DFT results

Crystal, Symmetry, Case, Method, Result
Mo1 Nb1, Cmmm, -, PBEsol, theoretical density 9.634 g cm⁻³; average nearest-neighbor distance 2.753 Å; cell parameter a 3.195 Å; b-axis length 4.544 Å; unit cell dimension c 4.484 Å; minimum distance from Mo to any other atom 2.753 Å
wurtzite MgTe, P63mc, "+3% uniaxial strain along [1-100], other dimensions held", PBEsol, frequency of the lowest Γ-point optical mode (negative values denote imaginary frequencies) 38.28 cm⁻¹; average high-frequency dielectric constant 5.575; polarization-averaged long-wavelength refractive index 2.361